Simulation summary

HSE06 predicts that Ba3MgTe2S3 (P6_3/m, No. 176) has a computed energy gap of 0.89 eV.
r²SCAN predicts that Na4Li7MgSn4 (P-43m) has an absolute reflectance anisotropy between polarizations at 633 nm of 0 points, an avg. imaginary dielectric constant from band-to-band transitions (800–2500 nm) of 6.8, an average 700–1350 nm optical absorption per particle volume for a small spherical nanoparticle in water of 23.7 μm² per μm³ and an average 400–700 nm optical absorption per particle volume for a small spherical nanoparticle in water of 4.7 μm² per μm³.
r²SCAN gives LiSiB (P6_3mc, No. 186) a shear modulus of 132 GPa and a tensile modulus of 290 GPa.
r²SCAN predicts that Ca2CuZnAl2Sb2O12 (P4_2/n, No. 86) has a ρ of 5.61 g cm⁻³, a decomposition energy ΔEd (compound minus competing phases) of 56 meV/atom and a cohesive energy of the solid of 5.11 eV atom⁻¹.
r²SCAN gives MgHfO2 (R3m, No. 160) a formation energy per atom of -2.67 eV atom⁻¹.
LDA predicts that BaLaScZrO6 (C2/m, No. 12) has a formation energy per atom of -3.74 eV atom⁻¹.
r²SCAN gives CuBe2GaTe4 (I-4, No. 82) a ρ of 5.53 g cm⁻³, a decomposition energy ΔEd (compound minus competing phases) of 14 meV/atom and a cohesive energy of the solid of 3.32 eV atom⁻¹.
r²SCAN predicts that K4AuO (Cmcm, No. 63) has a minimum plasma frequency over all directions of 0.87 eV, a highest Drude plasma frequency along any direction of 2.30 eV, an intraband plasma frequency for a-axis polarisation of 1.63 eV, an intraband plasma frequency for b-axis polarisation of 0.87 eV, a plasma energy along the c direction of 2.30 eV and a vF (rms) of 4.60 10⁵ m/s.
HSE06 gives Li6Cd5SnSb4 (P1, No. 1) a computed Eg (direct) of 0.91 eV.
a learned potential, on a structure that the potential relaxed and DFT didn't gives Ca2Zr6CN7 (Fm-3m) a V_MLIP (MLIP-relaxed geometry, not DFT-relaxed) of 12.37 Å^3/atom, an energy of formation ΔEf from a machine-learned interatomic potential at the geometry optimized with that potential rather than DFT of -1.642 eV atom⁻¹ and a ML-potential decomposition energy (negative if stable, structure relaxed by the potential and not by DFT) of 59 meV/atom.
the Bethe-Salpeter equation (on r2SCAN's bands) predicts that AlSi4C4N (R3m, No. 160) (gap: HSE06) has a BSE-calculated electron–hole binding energy of the lowest-lying spin-singlet exciton of 0.196 eV, an energy of the first non-dark singlet exciton relative to the lowest singlet of 86 meV and a ΔEST of 16.6 meV.
r²SCAN predicts that monoclinic lithium metavanadate (C2/c, No. 15) has a volume per atom of 11.6 Å^3/atom.
strained cells' levels (r2SCAN, without spin-orbit coupling) predicts that ordered HgAs0.75P1.25 (P1, No. 1) (temperature: 600, bands: hse06, carriers: holes, doping: 19) has a valence-band deformation potential of 2.1 eV.
r²SCAN gives Ti4CP3 (P-3m1, No. 164) a volume per atom of 14.0 Å^3/atom.
r²SCAN gives ordered Mg0.5Cd0.5SiAs2 (I-4, No. 82) a magnetic moment of 0.00 Bohr magnetons per atom.
HSE06 predicts that Ca5Si2N6 (C2/m, No. 12) has a computed energy gap of 3.72 eV.
Boltzmann equation in r2SCAN gives Be10O7N2 (R3m, No. 160) (temperature: 300, grain: 20) an average κL at 300 K (BTE, r2SCAN) of 113.21 W/m·K, a lowest principal lattice thermal conductivity at 300 K from the phonon Boltzmann equation with r2SCAN force constants of 57.63 W/m·K, a ratio of largest to smallest principal lattice thermal conductivity at 300 K from the phonon Boltzmann equation at the r²SCAN level of 2.45, a mean relative phonon linewidth at 300 K (BTE, r2SCAN) of 0.35 %, a Wigner coherence term as a fraction of the total lattice thermal conductivity at 300 K (r2SCAN, Boltzmann transport) of 0.58 % and an average lattice thermal conductivity at 300 K for a grain size of 20 nm (r2SCAN) of 29.7 W/m·K.
HSE06 predicts that Ag3PSe4 (Pmn2_1, No. 31) has a computed Eg (direct) of 1.58 eV.
HSE06+D3 gives CsZnInAs2 (C2/m) a computed energy gap of 0.89 eV.
r²SCAN gives Sr4Be2Al6O3(BO3)8 (R32, No. 155) a formation energy per atom of -3.01 eV atom⁻¹.
r2SCANh gives Na3Ca4(N3)3F8 (C2/m, No. 12) a volume per atom of 14.1 Å^3/atom.
r²SCAN gives Mo2O6·H2O (Cm, No. 8) a formation energy per atom of -1.77 eV atom⁻¹.
Experiment gives Ag2HgSnSe4 (orthorhombic, Pmn21) a density of 6.523 g/cm³ (calculated from X-ray cell). r2SCAN+rVV10 gives Ag2HgSnSe4 (I-42m, No. 121) a ρ of 6.37 g cm⁻³, a decomposition energy ΔEd (compound minus competing phases) of 15 meV/atom, a cohesive energy of the solid of 2.91 eV atom⁻¹ and an electronic density of states at the Fermi level N(EF) of 0.00 per eV per atom.
r²SCAN predicts that Cs3Cu5O4 (C2/m) has a formation energy per atom of -0.83 eV atom⁻¹.
DD-RSH-CAM predicts that NaBeB3O6 (Pna2_1, No. 33) has an offset of the lowest direct gap above the band gap calculated with DD-RSH-CAM of 0.05 eV.
the Bethe-Salpeter equation (on r2SCAN's bands) gives (P2Cl2)(AsCl3)4 (P-1, No. 2) a BSE-calculated electron–hole binding energy of the lowest-lying spin-singlet exciton of 2.007 eV, an energy of the first non-dark singlet exciton relative to the lowest singlet of 565 meV and a ΔEST of 1273.8 meV.
r2SCANh predicts that VWO4 (P2/c, No. 13) has a formation energy per atom of -2.47 eV atom⁻¹.
r²SCAN predicts that lanthanum orthotantalate (LaTaO4) (C2/c, No. 15) has a magnetic moment of 0.00 Bohr magnetons per atom.
r²SCAN predicts that Ta4W3 (P6/mmm, No. 191) has a K0 of 240 GPa.
r2SCANh, of the electrons alone, at long wavelengths gives ordered ZnI2.5Cl0.5 (C2/c, No. 15) an optical birefringence of 0.610 and an optical refractive index of 2.007.
r²SCAN predicts that ZnAl3GeN5 (P2_1, No. 4) has a shear modulus of 120 GPa and a tensile modulus of 300 GPa.
r2SCAN+rVV10 predicts that Ba4Bi2Cd2O10(O2) (P1) has a ρ of 7.23 g cm⁻³, a decomposition energy ΔEd (compound minus competing phases) of 69 meV/atom and a cohesive energy of the solid of 4.45 eV atom⁻¹.